{"compound": "Ti₂HfC₂", "space_group": "P3m1, No. 156", "system": "under an applied pressure of 10 GPa", "method": "PET-OMat-S (machine-learned potential)", "cell volume per atom [A^3/atom]": 12.7}
{"compound": "C₁₈H₁₀S₄", "space_group": "P-1, No. 2", "system": "under an applied pressure of 4 GPa", "method": "r2SCAN+rVV10", "cell volume per atom [A^3/atom]": 9.9}
{"compound": "Ir₃PtGe₂", "space_group": "P-6m2, No. 187", "method": "r²SCAN", "formation energy per atom [eV per atom]": -0.03}
{"compound": "Al₈IrCu₃", "space_group": "Pm-3m, No. 221", "method": "GGA-PBEsol", "lowest zone-center optical phonon frequency (negative if imaginary) [cm⁻¹]": 131.7}
{"compound": "tetragonal Ru₂Sr₃O₇", "system": "+2% biaxial strain parallel to (110)", "method": "r²SCAN", "near-Fermi-level density of states (DOS, window half-width ≈ 0.4 eV) [states/eV per atom]": 0.267, "electron spin polarization in an energy window around E_F [%]": -82.34, "largest atomic spin magnetic moment [Bohr magnetons]": 1.256, "E_strained − E_unstrained [meV atom⁻¹]": 8.522, "half-trace of the in-plane stress tensor (compression negative) [GPa]": 4.894}
{"compound": "WAs2", "space_group": "Cmc21", "system": "-0.5% uniaxial strain along [001]", "method": "HSE", "near-Fermi-level density of states (DOS, window half-width ≈ 0.2 eV) [states/eV per atom]": 0.116}
{"compound": "V4CrSi3", "space_group": "I4/mcm", "method": "r²SCAN", "formation energy per atom [eV per atom]": -0.54}
{"compound": "FeNa₂H₄", "space_group": "I4/mmm, No. 139", "method": "PBEsol+SOC", "theoretical energy band gap [eV]": 0.00}
{"compound": "Pd₈Mn", "space_group": "I4/mmm, No. 139", "method": "HSE", "near-Fermi-level density of states (DOS, window half-width ≈ 0.2 eV) [states/eV per atom]": 0.434, "electron spin polarization in an energy window around E_F [%]": -59.34, "largest atomic spin magnetic moment [Bohr magnetons]": 4.437}
{"compound": "PSe₂", "space_group": "C2, No. 5", "method": "HSE06+D3", "mean bond length between the P site and its 3 nearest neighbours [angstrom]": 2.280}
{"compound": "KBaTeF", "space_group": "P4/nmm", "method": "r²SCAN", "cell volume per atom [A^3/atom]": 31.0}
{"compound": "VSn2S4Se2", "space_group": "Cm", "system": "no spin", "method": "rVV10", "cell volume per atom [A^3/atom]": 23.6}
{"compound": "MnTiHfSr₃O₉", "space_group": "P3m1, No. 156", "system": "lattice fixed to that of Ba₃HfTiMnO₉", "method": "PBEsol+DMFT", "long-time d-shell moment in the paramagnet (maximum over sites) [Bohr magnetons]": 2.998, "max. instantaneous d moment [Bohr magnetons]": 3.200}
{"compound": "Bi₅As₄Se", "space_group": "Immm, No. 71", "system": "lattice fixed to that of Bi₅As₄Te", "method": "r2SCAN-L", "near-Fermi-level density of states (DOS, window half-width ≈ 0.2 eV) [states/eV per atom]": 0.409}
{"compound": "C₁₈H₁₂Br₄", "space_group": "P-1, No. 2", "method": "PET-MAD-S 1.6+D3(BJ) (machine-learned potential)", "formation energy per atom [eV per atom]": 0.00}
{"compound": "Ga₄Mn₃PdY₂", "space_group": "P-4m2, No. 115", "method": "r²SCAN", "bulk elastic modulus [GPa]": 86}